DFT results

1. β-Nb₂N (space group P3̄1m): r2SCAN bandwidth of hyperbolic dispersion 0.00 eV, CIELAB chroma 2, CIELAB L* 79, a* (+ red, − green) 1, b* color value (+ yellow, − blue) 2, minimum plasma frequency over polarization directions 3.55 eV
2. cubic MoZn₇ (space group Fm3̄m): r2SCAN bandwidth of hyperbolic dispersion 0.00 eV, CIELAB chroma 8, CIELAB L* 76, a* (+ red, − green) -1, b* color value (+ yellow, − blue) -8, minimum plasma frequency over polarization directions 4.39 eV
3. tetragonal Ir₅Sn₇ (space group I4mm): r2SCAN bandwidth of hyperbolic dispersion 0.00 eV, CIELAB chroma 2, CIELAB L* 74, a* (+ red, − green) -1, b* color value (+ yellow, − blue) 2, minimum plasma frequency over polarization directions 2.20 eV
4. cubic W₃Ni₂N (space group P4₁32): r2SCAN bandwidth of hyperbolic dispersion 0.00 eV, CIELAB chroma 2, CIELAB L* 81.3, a* (+ red, − green) -1, b* color value (+ yellow, − blue) 2, minimum plasma frequency over polarization directions 1.57 eV